With r²SCAN, we obtain for strontium dissolved at low concentration in scandium cobalt carbide ScCo3C (Pm-3m) (remark: it replaces Sc) a solution energy E_sol at solute saturation of 2.16 eV and a misfit volume ΔV of 7.5 Å³ per solute atom.
Calculations on the dilute point defect B_Si in α-tungsten silicide with r²SCAN yield a solution energy E_sol at solute saturation of 1.57 eV and a misfit volume ΔV of -5.2 Å³ per solute atom.
Calculations on rhodium dissolved at low concentration in intermetallic La2Ni2In (Pbam) with r²SCAN (remark: it replaces Ni) yield a solution energy E_sol at solute saturation of 0.11 eV and a misfit volume ΔV of 2.8 Å³ per solute atom.
Calculations on silicon dissolved at low concentration in intermetallic Pt2ZrGa (Cmcm) with r²SCAN (remark: it replaces Ga) yield a solution energy E_sol at solute saturation of 0.04 eV and a misfit volume ΔV of -2.2 Å³ per solute atom.
With r²SCAN, we obtain for silver dissolved at low concentration in anti-CdI2-type ditantalum carbide (remark: it replaces Ta) a solution energy E_sol at solute saturation of 3.28 eV and a misfit volume ΔV of 1.1 Å³ per solute atom.
Calculations on titanium dissolved at low concentration in C1 P1 V3 (Cmcm) with r²SCAN (remark: it replaces V) yield a solution energy E_sol at solute saturation of 0.35 eV and a misfit volume ΔV of 2.8 Å³ per solute atom.
With r²SCAN, we obtain for manganese dissolved at low concentration in A15 Mo3Al (Pm-3n) (remark: it replaces Al) a solution energy E_sol at solute saturation of 0.33 eV, a misfit volume ΔV of 0.2 Å³ per solute atom and a μ_solute of 3.5 μB.
Calculations on tin dissolved at low concentration in D019 Co3Pt with r²SCAN (remark: it replaces Pt) yield a solution energy E_sol at solute saturation of 1.46 eV and a misfit volume ΔV of 4.6 Å³ per solute atom.